First-principles data

r2SCAN ΔSCF on r2SCAN+rVV10 geometries gives a Cl atom (bonded to Hf of the surface) of the adsorbed product of the step TiCl3* → TiCl2* + Cl* (earlier: TiCl4 dissociates at its bond to Cl) on clean m-HfO2(-111) (surface coverage 0.76 nm⁻²) (remark: its lab check passed, but had no case like this; the product may have lower forms) a Cl 2p3/2 core-level binding energy (CLBE, from the surface's pre-adsorption vacuum level, aligned to one measured peak) of 203.35 eV.

r2SCAN ΔSCF on r2SCAN+rVV10 geometries predicts that a Cl atom (in Cl4Si2; bonded to Si; one of 2 alike) of reacted Si2Cl6 (split into Cl4Si2 (on Al and N) and 2 × Cl (on Al)) on bare AlN(10-10) (coverage 1.08 per nm²) (remark: its lab check passed, but had no case like this; other products may be lower) has a Cl 2p3/2 core-level binding energy (CLBE, from the surface's pre-adsorption vacuum level, aligned to one measured peak) of 205.02 eV.